First-principles data

With r2SCAN meta-GGA, we obtain for monoclinic CuSnSiP₃ (Cm, monoclinic) a theoretical energy band gap of 0.00 eV.
Calculations on Sn4SSeTe2 (P4/mmm) with GGA-PBEsol yield a theoretical energy band gap of 0.00 eV.
Calculations on C2H7ClN4O5 (P21/c) (at 4 GPa) with HSE06+D3(BJ) yield a theoretical energy band gap of 6.52 eV.
Calculations on monoclinic Y₂ScAlN₄ (C2/m, monoclinic) (-1% uniaxial strain along [010]) with SCAN yield a theoretical energy band gap of 0.68 eV.
Calculations on tetragonal Pt₅Sn₂ (P4/mmm, tetragonal) with HISS yield a theoretical energy band gap of 0.00 eV.
With HSE06 hybrid DFT, we obtain for trigonal Pb₅ZnSTe₅ (P3m1, trigonal) a theoretical energy band gap of 1.02 eV.
Calculations on Ca4PbSeI2 (P2/m) with optB88-vdW (remark: doubtful: the gap is so narrow that the bands may be crossed or inverted) yield a theoretical energy band gap of 0.14 eV.
With OFR2, we obtain for trigonal Ti₂Pt₃S₃Se₇ (P3m1, trigonal) (at 4 GPa) a theoretical energy band gap of 0.00 eV.